compound	space group	theory	lowest optical-branch frequency at the BZ center (negative for an imaginary mode) [cm-1]
tetragonal ZrPdAg	P4/nmm	EAM (force field)	82.81